At the DFT-LDA level, an isolated sheet of ZnGa2S4 (R-3m, no. 166) (1 monolayer) shows a CBM depth below vacuum of 4.34 eV.

At the rVV10 level, a neutral W-on-Nb antisite (next to 6 Se) in NbWSSe3 (Pmm2) (24-atom cell) shows a near-Fermi-level density of states (DOS, window half-width ≈ 0.4 eV) of 0.378 states/eV per atom.

According to DFT (PBE), an isolated sheet of TiSnTe2Se2 (remark: doubtful: the cell's symmetry or starting geometry may have kept it from a lower structure) has a near-Fermi-level density of states (DOS, window half-width ≈ 0.4 eV) of 0.379 states/eV per atom.

According to GFN1-xTB (tight binding), ZrGeSi4N8 (F-43m, no. 216) has a bulk modulus K of 204 GPa.